{"compound": "4H-carborundum", "space_group": "P6_3mc, No. 186", "system": "Mg_Si-Si_C complex, on the quasi-cubic site of C and the quasi-cubic site of Si, net spin 0 μB at charge 0 and 1 μB at charge -1", "method": "r2SCAN", "remark": "such values missed their lab check", "relaxation energy in charge state 0, from the equilibrium geometry of charge state -1 [eV]": 0.30, "Huang–Rhys factor in charge state 0, starting from the geometry of charge state -1": 6.1, "effective phonon energy at charge 0, 0/-1 configuration coordinate [meV]": 40, "relaxation energy in charge state -1, from the equilibrium geometry of charge state 0 [eV]": 0.33, "Huang–Rhys factor in charge state -1, starting from the geometry of charge state 0": 6.5, "effective phonon energy at charge -1, 0/-1 configuration coordinate [meV]": 42}